Calculations on the gas-phase reaction Al(CH3CH(CH3)O)(CH3)2 + SiH3NHSiH3 → Al(CH3CH(CH3)O)(N(SiH3)2)(CH3) + CH4 (second reactant: a molecular model of an imide bridge; surface modeled: silicon nitride) with PBE0-D3(BJ)//ωB97X-D3(BJ) (remark: not checked against measurements) yield a ΔH<sub>rxn</sub> at 298 K of -108.5 kJ/mol. With PBE0-D3(BJ), we obtain for gaseous Ga(nPr)Cl2 a Ga-C bond distance, center to ligand of 1.945 Å, a Ga-Cl bond distance, center to ligand of 2.138 Å, an IAO charge on the central Ga of 0.83 e and a Bader partial charge on the Ga centre of 1.46 e. Calculations on the product complex of the gas-phase protolysis Ir(MeCp)(chd) + CH3OH → Ir(CH3O)(chd) + MeCpH (singlet; MeCpH: 1-methylcyclopentadiene, chd: 1,3-cyclohexadiene) with PW6B95-D3(BJ)//ωB97X-D3(BJ) (remark: not checked against measurements) yield an enthalpy minus the summed enthalpies of the isolated reactants, all at 298 K of 91.5 kJ/mol. Calculations on an O atom (of a hydroxyl; neighbours Ga at 1.97 Å (which has 4 O), Zn at 1.97 Å (4 O), In at 2.33 Å (6 O); H at 0.977 Å; 0.98 Å from the defect) at interstitial H (charge -1; as a hydroxyl; nearest metals Ga at 2.4 Å, Zn at 2.5 Å, Ga at 2.8 Å, Ga at 2.9 Å and In at 3.0 Å) in amorphous indium gallium zinc oxide with an atomic ratio of In:Ga:Zn = 4:2:3 with r2SCAN meta-GGA (remark: not checked against measurements; a learned potential made the glass; it may ionize in a larger cell; metals trap two of the electrons, and in HSE06 such forms are almost never as stable as charge +1; includes a lasting rearrangement of the glass; without the cell's charged background, about 0.2 eV higher per unit of positive charge; with the core hole its sign may differ) yield an O 1s BE shift (initial state only) vs. mean O BE of the defect-free film of 0.49 eV and an O 1s BE shift (initial state only, same atom, defective minus pristine) of 0.33 eV. Calculations on the reaction BCl* → B* + Cl* (decomposition of an adsorbed fragment; the group's Cl moves to a surface Si atom that is bonded to its site) bridging neighbouring atoms of two dimers in one row (Si and Si) on Si(001)-(2×1) with no spectator adsorbates around the reaction site (2.36 nm² cell) with transition-state theory on rev-vdW-DF2//r²SCAN+rVV10 (remark: r2SCAN+rVV10 missed its lab check on barriers; a state with two lone dangling bonds may have a lower, spin-polarized form; the surface rearranged as it relaxed) yield a log10 of the rate coefficient for crossing the barrier, in s⁻¹, at 400 °C of 4.8, a log10 of the rate coefficient for crossing the barrier, in s⁻¹, at 600 °C of 6.6, a log10 of the rate coefficient for crossing the barrier, in s⁻¹, at 800 °C of 7.8 and a log10 of the rate coefficient for crossing the barrier, in s⁻¹, at 1000 °C of 8.6. Calculations on CH<sub>3</sub>OH* dissociation into CH<sub>3</sub>* and OH* on Mo(110) with harmonic transition-state theory on optB88-vdW//rev-vdW-DF2 (remark: the same calculation in rev-vdW-DF2 missed its lab check on barriers; a lower path, on which other bonds change too, may exist) yield a 200 °C forward rate constant, log10(k/s⁻¹) of 3.7, a 300 °C forward rate constant, log10(k/s⁻¹) of 5.3, a 400 °C forward rate constant, log10(k/s⁻¹) of 6.5, a log10 k<sub>b</sub> (s⁻¹ per site, unit coverages) at 300 °C of -11.3 and a base-10 logarithm of the reactive sticking coefficient at 300 °C of -3.5. Calculations on tris(dimethylamino)silane adsorbed on a full inhibitor layer of (dimethylamino)trimethylsilane (bound by SiMe3(NMe2) → SiC5H14N* + ½ H2; 2.0 per nm²) on clean (110) facet of W (1.48 nm² cell) with r²SCAN+rVV10 yield a closest N···H contact, N of the molecule to H of an inhibitor of 2.62 Å, a precursor Si height relative to the top of the undisturbed layer (highest heavy atom) of 1.3 Å and a Bader net charge of the adsorbate of 0.01 e. With HISS, we obtain for a twofold-coordinated N with a dangling bond (bonded to two Si) near the Si<sub>3</sub>N<sub>4</sub>/Si(001) interface (3.3 Å into the amorphous Si3N4 from interface 1, total charge 0, reaction: N• + H2 → N-H + H) (remark: one path at one site in one model; the bonds that change differ from those named; an end point may not be fully relaxed; more than one step, with one saddle converged; the path dips below its end; not checked against measurements) an energy of the transition state relative to the final state of 0.54 eV. Calculations on a Ga atom (bonded to 4 O; 2.46 Å from the defect) at interstitial H (charge +1; as a hydroxyl; nearest metals Zn at 2.4 Å, Ga at 2.5 Å, Zn at 2.7 Å, Zn at 3.3 Å and Zn at 3.3 Å) in reduced-density amorphous InGaZnO<sub>4</sub> (ρ = 4.75 g cm⁻³) with r2SCAN meta-GGA (remark: such values missed their lab check; a learned potential made the glass; includes a lasting rearrangement of the glass) yield a gallium-71 quadrupolar coupling C_Q of 20.4 MHz and a quadrupole asymmetry parameter η of 0.67. With RPBE//rev-vdW-DF2, we obtain for CH3CN adsorbed on Ni/Si-terminated NiSi(111) (remark: the same calculation in rev-vdW-DF2 missed its lab check) an adsorption energy E<sub>ads</sub> (negative = bound) of -0.87 eV and a formation energy relative to CH<sub>4</sub>(g), NH<sub>3</sub>(g) and H<sub>2</sub>(g) of 2.61 eV. With r²SCAN+rVV10, we obtain for the reaction N-H* + MoCl5 → N-MoCl4* + HCl at a full inhibitor layer of dichlorodimethylsilane (bound by SiMe2Cl2 + H* → SiC2H6Cl* + HCl; 2.6 per nm²), less one molecule per cell, on a-Si<sub>3</sub>N<sub>4</sub> slab terminated by NH<sub>2</sub> (4.3 nm⁻²) and NH (4.3 nm⁻²) (1.16 nm² cell) (remark: not checked against measurements; its edge-sharing tetrahedra may be unusually reactive; one patch of a glass that a learned potential made; the slab has a lower form) a transition-state level, with the zero of energy at the separated reactants of -0.06 eV, a surface reaction barrier starting from the adsorbed state of 1.12 eV, an increase in TS energy caused by the inhibitor, relative to the uninhibited surface, each at its best site of 0.93 eV, an energy of the adsorbed products relative to the separated reactants of -1.10 eV and a reaction energy including product desorption, relative to the separated reactants of -0.73 eV. Calculations on substitutional F at a lattice site 4.0 Å below the ferromagnetic Co(0001) surface with rev-vdW-DF2 (remark: this method missed its lab check on pure metals) yield a ΔE<sub>sub</sub> for μ(F) = E(HF gas) − ½ E(H<sub>2</sub> gas) and μ(Co) = E(FM solid Co) of 3.24 eV. With r²SCAN+rVV10, we obtain for the Mo/o-Hf<sub>0.5</sub>Zr<sub>0.5</sub>O<sub>2</sub>/Mo stack in short circuit ((001)-oriented Pca2_1 film, (110)-oriented metal) (8 cation planes thick, ordered alloy, bcc Mo strained to fit the film, abrupt single-domain model, polarization counted from cubic fluorite, with 1/2 F added for each outermost cation at its top interface, polarized away from the top interface, at the interface that the polarization points away from) (remark: not checked against measurements) an out-of-plane separation Δz between the film's outermost cations and the electrode's terminating plane of 3.11 Å, a Δz<sub>buckling</sub> (first electrode layer) of 0.39 Å, a net Bader charge on the half of the electrode adjacent to the interface of 4.96 e/nm², a ⟨q<sub>Bader</sub>⟩ of the film's outermost F atoms of -0.80 e, a ⟨q<sub>Bader</sub>⟩ of the film's outermost O atoms of -1.23 e and a max. height of film F above the film's terminating cation layer of 1.19 Å. Calculations on an O atom (bonded to 1 Ga and 3 Zn; 2.60 Å from the defect) at interstitial H (charge -1; as H on metal; nearest metals Ga at 1.6 Å, In at 2.2 Å, Zn at 2.5 Å, In at 3.4 Å and Ga at 3.5 Å) in amorphous indium gallium zinc oxide with an atomic ratio of In:Ga:Zn = 1:1:4 with r2SCAN meta-GGA (remark: such values missed their lab check; a learned potential made the glass; usually not the lowest form at this charge; includes a lasting rearrangement of the glass) yield a ¹⁷O quadrupolar coupling constant C_Q of -1.60 MHz and a quadrupole asymmetry parameter η of 0.40. Calculations on the band of the skeletal bend at N bonded to two C and Hf (mixed with the Hf-N stretch of N bonded to two C and Hf; the higher in wavenumber of 2 such; one mode per cell) at the reacting site after the step O-H* + Hf(NEtMe)4 → O-Hf(NEtMe)3* + HNEtMe on Q³ α-cristobalite SiO<sub>2</sub>(101) surface (4.9 SiOH nm⁻²) (1.6 nm² cell) with r²SCAN+rVV10 (remark: such values missed their lab check in r2SCAN+rVV10; the product may have lower forms) yield a harmonic normal-mode frequency of 550 cm-1 and a ν̃_harm with H replaced by ²H of 475 cm-1. With HSE06-D3(BJ)//r²SCAN+rVV10, we obtain for the reaction SiH4(g) + Cl* → H* + SiH3Cl(g) (exchange with a surface group; the two bonds swap partners) at a surface Si atom on Si(001)-(2×1):Cl with a single P atom directly beneath the reaction site (2.36 nm² cell) (remark: not checked against measurements; its electronic state is in doubt) an adsorption energy prior to reaction, negative for binding of -0.18 eV, an E<sub>rxn</sub> (separated products vs. separated reactants) of 0.05 eV and a reaction energy excluding product desorption (separated reactants to adsorbed products) of 0.14 eV.